HSE06 gives RaBON (R-3c) a calculated band gap of 3.5 eV.